DFT results

NaGaTe2 [I4/mcm] was studied in PET-MAD-S 1.6 (machine-learned potential), where its bulk modulus equals 25 GPa. Cd₅Be₃S₇Te [Cm] was studied in GW (G0W0 from r2SCAN), where its calculated band gap equals 2.60 eV. Within HSEsol, Sn₂HfSe₅S [Cm] is found to have a calculated Eg^dir of 1.288 eV. Within DD-PBE0, XeF₂ (xenon difluoride) [I4/mmm] ([001] axis strained by +1.5%, remaining dimensions unchanged) is found to have a calculated Eg^dir of 7.348 eV. Ti₂Co₄Al₃ [P3̄m1] was studied in DFT (PBEsol), where its magnetic moment per atom equals 0.12 μB per atom. Within rVV10, C₂₀H₁₃Br₂P [P1̄] (remark: doubtful) is found to have a mh* (harmonic average over directions) of 7.357 m₀. Within hybrid DFT (HSE06), Al₅GaPAs₂Sb₃ [Cm] is found to have a calculated Eg^dir of 1.366 eV. Within rVV10, C16H30Si2 [P-1] (at 0.5 GPa) (remark: doubtful: two programs disagree under rVV10) is found to have a mh* (harmonic average over directions) of 2.724 m₀. Within rev-vdW-DF2, SeOF₂ (seleninyl fluoride) [P2₁/m] is found to have a Voigt–Reuss–Hill shear modulus of 6.92 GPa, a VRH-averaged elastic modulus E of 17.47 GPa and a Hill-averaged Poisson ratio of 0.261. Within DFT (PBEsol), Ta4Ni [I4/m] is found to have an electronic density of states near the Fermi level (within about 0.2 eV) of 1.065 states/eV per atom. BaNaNiF₆ [C2] was studied in hybrid DFT (HSE06), where its magnetic moment per atom equals 0.11 μB per atom. Within DFT (PBEsol), CrPt₂Cd [P4/mmm] (uniaxial strain ∥ [110]: -1.2%) is found to have a magnetic moment per atom of 0.00 μB per atom. Within DFT (PBEsol), Cd₅BeS₃Te₃ [Cm] is found to have a cell volume per atom of 26.7 Å³/atom. TaNb5C3Te6 [Cm] was studied in rVV10, where its formation enthalpy equals -0.46 eV/atom. Within HSE03, BaMgCu₂P₂ [P3̄m1] is found to have an electronic density of states near the Fermi level (within about 0.2 eV) of 0.044 states/eV per atom. Zr2MnFeIr2Al2 [P-4m2] was studied in PET-OMat-S (machine-learned potential), where its cell volume per atom equals 15.1 Å³/atom. CaSc2O4 [Pnma] (+1.5% uniaxial strain along [010]) was studied in DFT (r2SCAN), where its electron band mass equals 1.01 m₀. Within SCAN+rVV10, Zr₂SiGeO₈ [I4̄m2] is found to have a formation enthalpy of -3.22 eV/atom. Sn2SeTe [Cm] (+0.5% uniaxial strain along [100]) was studied in rev-vdW-DF2, where its cell volume per atom equals 30.1 Å³/atom. Within hybrid DFT (HSE06), Ba₄Pt [Pm3̄m] is found to have a lowest optical phonon frequency at Γ (imaginary shown as negative) of 43.73 cm^-1. SiH₄ (silane) [C2/c] (at a pressure of 2 GPa) was studied in r2SCAN0, where its onset energy of strong light absorption (abs. coeff. 10/μm) equals 8.812 eV, its optical extinction coefficient at a wavelength of 589 nm equals 0.000 and its optical extinction coefficient at a wavelength of 193 nm equals 0.000. Lu₂AsTe [P3̄m1] was studied in DFT (r2SCAN), where its calculated band gap equals 0.00 eV. Within DFT (LDA), TaMoCo₃Al₃ [Pmm2] is found to have an electronic density of states near the Fermi level (within about 0.2 eV) of 1.015 states/eV per atom, a spin polarization near the Fermi level of -23.57 % and a largest atomic spin magnetic moment of 1.066 μ_B. Within DFT (PBEsol), Ti₂WMoCo₈ [P3m1] (at a pressure of 6 GPa) is found to have a cell volume per atom of 11.4 Å³/atom.